First-principles data

r2SCAN+rVV10 gives La8Ge3Te4S in R-3m an electric field gradient Vzz at Ge of 1.07 ×10²¹ V/m², an asymmetry parameter η of the Ge EFG tensor of 0.92, a magnitude of e²qQ/h at the Ge site of 5.05 MHz, a highest ν_NQR(Ge) of 0.782 MHz, an electric field gradient Vzz at S of 0.40 ×10²¹ V/m² and an asymmetry parameter η of the S EFG tensor of 0.00.
r2SCAN predicts that Sr2FeGa3 in P63/mmc has an electric field gradient Vzz at Ga of -6.98 ×10²¹ V/m², an asymmetry parameter η of the Ga EFG tensor of 0.31, a magnitude of e²qQ/h at the Ga site of 28.8 MHz and a highest ν_NQR(Ga) of 14.6 MHz.
r2SCAN predicts that BIr₆Y₂ in No. 225 has an electric field gradient Vzz at Y of 0.00 ×10²¹ V/m² and an electric field gradient Vzz at B of 0.00 ×10²¹ V/m².
r2SCAN+rVV10 gives AgI₃Mg in No. 162 an electric field gradient Vzz at I of -15.5 ×10²¹ V/m², an asymmetry parameter η of the I EFG tensor of 0.96, a magnitude of e²qQ/h at the I site of 257 MHz and a highest ν_NQR(I) of 68.5 MHz.
r2SCAN gives B₆Co₂La in No. 71 an electric field gradient Vzz at La of 15.7 ×10²¹ V/m², an asymmetry parameter η of the La EFG tensor of 0.20, a magnitude of e²qQ/h at the La site of 78.4 MHz, a highest ν_NQR(La) of 16.7 MHz, an electric field gradient Vzz at Co of -1.10 ×10²¹ V/m² and an asymmetry parameter η of the Co EFG tensor of 0.08.
r2SCAN gives Bi₃GaZr₅ in No. 193 an electric field gradient Vzz at Ga of 4.93 ×10²¹ V/m², an asymmetry parameter η of the Ga EFG tensor of 0.00, a magnitude of e²qQ/h at the Ga site of 20.4 MHz, a highest ν_NQR(Ga) of 10.2 MHz, an electric field gradient Vzz at Bi of -15.5 ×10²¹ V/m² and an asymmetry parameter η of the Bi EFG tensor of 0.58.
r2SCAN predicts that MgTeO4 in Pbcn has an electric field gradient Vzz at Mg of -0.64 ×10²¹ V/m², an asymmetry parameter η of the Mg EFG tensor of 0.96, a magnitude of e²qQ/h at the Mg site of 3.09 MHz, a highest ν_NQR(Mg) of 0.824 MHz, an electric field gradient Vzz at Te of 9.06 ×10²¹ V/m² and an asymmetry parameter η of the Te EFG tensor of 0.94.
r2SCAN+U predicts that Hg-1212 (Hg1212) has an electric field gradient Vzz at Ba of 4.92 ×10²¹ V/m², an asymmetry parameter η of the Ba EFG tensor of 0.00, a magnitude of e²qQ/h at the Ba site of 28.1 MHz, a highest ν_NQR(Ba) of 14.0 MHz, an electric field gradient Vzz at Ca of -1.12 ×10²¹ V/m² and an asymmetry parameter η of the Ca EFG tensor of 0.00.
r2SCAN gives AcLaN₂ in No. 166 an electric field gradient Vzz at La of 3.02 ×10²¹ V/m², an asymmetry parameter η of the La EFG tensor of 0.00, a magnitude of e²qQ/h at the La site of 15.1 MHz, a highest ν_NQR(La) of 3.23 MHz, an electric field gradient Vzz at Ac of -8.80 ×10²¹ V/m² and an asymmetry parameter η of the Ac EFG tensor of 0.00.
r2SCAN predicts that BaIn₃La₂ in No. 123 has an electric field gradient Vzz at Ba of -5.29 ×10²¹ V/m², an asymmetry parameter η of the Ba EFG tensor of 0.00, a magnitude of e²qQ/h at the Ba site of 30.2 MHz, a highest ν_NQR(Ba) of 15.1 MHz, an electric field gradient Vzz at La of 4.63 ×10²¹ V/m² and an asymmetry parameter η of the La EFG tensor of 0.00.
r2SCAN predicts that Rh2AuGa in P4/mmm has an electric field gradient Vzz at Rh of 1.14 ×10²¹ V/m², an asymmetry parameter η of the Rh EFG tensor of 0.00, an electric field gradient Vzz at Ga of -1.14 ×10²¹ V/m², an asymmetry parameter η of the Ga EFG tensor of 0.00, a magnitude of e²qQ/h at the Ga site of 4.71 MHz and a highest ν_NQR(Ga) of 2.35 MHz.
r2SCAN predicts that PdCu4Sb in F-43m has an electric field gradient Vzz at Pd of 0.00 ×10²¹ V/m², an electric field gradient Vzz at Cu of -5.14 ×10²¹ V/m², an asymmetry parameter η of the Cu EFG tensor of 0.00, a magnitude of e²qQ/h at the Cu site of 27.3 MHz, a highest ν_NQR(Cu) of 13.7 MHz and an electric field gradient Vzz at Sb of 0.00 ×10²¹ V/m².